Simulation summary

crystal & space group & system & method & remark & result \\
\hline
HfZrO$_{4}$ & Pc, #7 & Zr vacancy defect next to a Ta substitutional on Hf, polar orthorhombic phase, Hf and Zr in alternate (001) planes, charge -1, atom: O with 1 O at 1.49 Å and 1 Hf at 2.12 Å, 1.7 Å from the defect & PBEsol ΔSCF on r2SCAN geometries & such values missed their lab check & O 1s core-level shift relative to the same site in the perfect crystal 1.22 eV; O 1s core-level binding energy shift relative to the average over O sites in the perfect crystal 1.00 eV \\
reaction of [Sn(OH)$_{6}$]²⁻ with C$_{2}$H$_{5}$NO$_{2}$ in water to give [Sn(C$_{2}$H$_{4}$NO$_{2}$)(OH)$_{5}$]²⁻ and H$_{2}$O & - & ligand, in any protonation state: glycinate & ωB97M-V/SMD//B3LYP-D4 with 12 explicit outer waters & not checked against measurements, and ωB97M-V/SMD's mean absolute error on binding constants is 2.5 log units & decimal logarithm of the equilibrium constant K at 25 °C 1.1; Δ$_{r}$G⦵(25 °C) -6.2 kJ mol⁻¹ \\
zincblende GaSb & F$\bar{4}$3m, #216 & O substitutional on Sb, net magnetization 0 μB (q = +1), 1 μB (q = 0) & HSE06 + one-dimensional multiphonon theory & one charge is never the lowest (negative U); one vibration describes it poorly; such values missed their lab check badly, and real capture can be far faster & direct multiphonon-emission cross section for conduction-band electron capture at room temperature, q = +1 1.9e-13 cm²; direct multiphonon-emission cross section for conduction-band electron capture at 150 K, q = +1 1.8e-13 cm²; direct multiphonon-emission cross section for conduction-band electron capture at 450 K, q = +1 2e-13 cm²; C$_{n}$ (300 K, direct multiphonon capture, defect charge q = +1 before capture) 1.2e-05 cm³/s; E$_{a}$ of the electron capture cross section around 300 K, defect initially in charge state +1 0.00 eV \\
Sc,V co-doped antipolar orthorhombic Pbca Hf$_{0.5}$Zr$_{0.5}$O$_{2}$ with 9.38% Sc and 9.38% V on the cation sites & - & stress-free, Hf$_{13}$Zr$_{13}$Sc$_{3}$V$_{3}$O$_{64}$ SQS supercell, one configuration & DFT (LDA) & not checked against measurements & minimum pseudocubic lattice parameter 4.922 Å; intermediate pseudocubic lattice parameter 4.984 Å; longest pseudocubic lattice constant 5.155 Å \\
baddeleyite (ZrO$_{2}$) & - & Si substitutional on Zr next to a C substitutional on O, charge +1, spin 1/2, on the O site with 4 Zr at a mean 2.21 Å, about C1 symmetry, nucleus: O with 3 Zr at 2.07 to 2.14 Å, 2.74 Å from the atom with the most spin & DFT-HSE06 & this charge is never the stable one & local p-channel spin population (PAW-sphere projection) 0.015 electrons \\
N in-diffusion at Si/Ti-terminated Ti$_{5}$Si$_{3}$(0001) & - & from the most stable adsorbed state of N to its most stable absorbed state at depth ≤ 2.15 Å, at 2.1 atoms/nm² & rev-vdW-DF2 + harmonic transition-state theory & not checked against measurements & rate constant at 200 °C expressed as log₁₀(k/s⁻¹) 8.7; rate constant at 300 °C expressed as log₁₀(k/s⁻¹) 9.4; rate constant at 400 °C expressed as log₁₀(k/s⁻¹) 9.9 \\
α-quartz SiO2 & P3221 & S on O's site next to a vacancy of O, in its lowest form at each charge & DFT-HSE06 & not checked against measurements & P$_{min}$ (q = 0), lowest principal value of the elastic dipole tensor P$_{ij}$ (P > 0 for expansion) -7.8 eV; P$_{2}$ (q = 0), elastic dipole tensor eigenvalue with P$_{1}$ ≤ P$_{2}$ ≤ P$_{3}$ (positive for expansion) 2.3 eV; largest principal value of the elastic dipole tensor in charge state 0 (positive for lattice expansion) 11.5 eV \\
the gas-phase protolysis HfCl2F2 + HF → HfClF3 + HCl & - & - & ωB97X-D3(BJ) & - & new Hf–F bond length in the first product 1.90 Å; Mayer's bond order for the new hafnium-fluorine bond in the first-listed product 1.00; Hirshfeld charge q(Hf) in the first product 0.96 e; H–Cl internuclear separation for the new bond in the second-listed product 1.28 Å; Mayer bond order of the second product's new hydrogen–chlorine bond 0.99 \\
amorphous In-Ga-Zn-O (In:Ga:Zn = 5:1:6) & - & O atom (bonded to 3 In; 2.93 Å from the defect) at an O vacancy holding one H (charge +1; as H on metal; the missing O was bonded to 1 In and 2 Zn; nearest metals Zn at 1.9 Å, Zn at 2.0 Å, In at 2.3 Å, Zn at 2.8 Å and Zn at 3.1 Å) & DFT-r2SCAN & not checked against measurements; a learned potential made the glass; includes a lasting rearrangement of the glass; without the cell's charged background, about 0.2 eV higher per unit of positive charge; with the core hole its sign may differ & O 1s XPS binding energy shift (initial-state approximation) referenced to the mean of all O sites in the defect-free film -0.41 eV; defect-induced initial-state shift in the O 1s binding energy of the same atom -0.07 eV \\
amorphous GaZnO_x (Ga/Zn = 1/2) & - & Ga atom (bonded to 4 O; 3.52 Å from the defect) at an O vacancy (charge 0; the missing O was bonded to 1 Ga and 3 Zn; nearest metals Zn at 1.7 Å, Zn at 1.8 Å, Zn at 1.9 Å, Ga at 3.0 Å and Zn at 3.2 Å) & HSE06 on r2SCAN geometries & such values missed their lab check; a learned potential made the glass; includes a lasting rearrangement of the glass & nuclear quadrupole coupling constant C_Q of ⁷¹Ga 11.5 MHz \\
amorphous phase of As$_{2}$Se$_{3}$ & - & one NO molecule, closest guest–host pair N···Se at 2.66 Å, in one cell's bottleneck centred 1.96 Å from the nearest atom of the glass without the guest & PBE0-D3(BJ) on r2SCAN+rVV10 geometries & not checked against measurements; a learned potential made the glass; the search can miss sites where the gas takes an electron or reacts & permeation barrier (highest point on the lowest-barrier path through the glass, relative to the free gas) 0.58 eV; overall diffusion barrier along the optimal minimum-energy path (MEP) through the glass, referenced to the lowest-energy site 0.77 eV \\
splitting of chemisorbed CH$_{2}$NH$_{2}$ into adsorbed CH$_{2}$NH and a hydrogen adatom on Al-terminated NiAl(100) & - & - & RPBE//rev-vdW-DF2 & - & activation barrier relative to the adsorbed reactant 1.03 eV \\
CoCl$_{2}$(ads) → CoCl(ads) + Cl(ads) over Cl-precovered (8.5 per nm²) Co/Si-terminated CoSi(100) & - & slab area 1.17 × 10⁻¹⁴ cm² per cell & RPBE//rev-vdW-DF2 & this method puts whole depositions too far uphill; the surface itself rearranges; the layer rearranges into a higher form than its reference, and a lower one may exist; an adsorbed state may be short-lived; the products may have a lower form, or attract & ΔE$_{rxn}$ (species adsorbed separately) 0.58 eV \\
bare Pt(111) & - & ordered monolayer of the phosphonic acid C11H23O3P (R-PO(OH)2 → RPO3H* + ½ H2, R = undec-10-enyl), 3.75 molecules per nm², 1 per cell & rev-vdW-DF2 & this kind of calculation missed its lab check & height of the monolayer's topmost atom above that of the uncoated surface, excluding hydrogen atoms 12.2 Å \\
normal-density amorphous SiO$_{2}$ prepared by bond switching with a single Rh interstitial & - & charge state +1, averaged over cells & PBEsol on r2SCAN geometries & not checked against measurements; the glass is a bond-switching model & E$_{m}$ for migration 10 Å away from the lowest-energy site 0.73 eV \\
amorphous In-Ga-Zn oxide (In:Ga:Zn = 5:1:3) & - & O atom (bonded to 3 In and 1 Zn; 3.61 Å from the defect) at an O vacancy (charge +2; the missing O was bonded to 1 In and 3 Zn; nearest metals Zn at 2.2 Å, In at 2.2 Å, Zn at 2.3 Å, Zn at 2.3 Å and In at 2.8 Å) & DFT-r2SCAN & such values missed their lab check; a learned potential made the glass & NQCC C_Q for ¹⁷O 2.18 MHz; asymmetry parameter η of the electric field gradient tensor 0.69 \\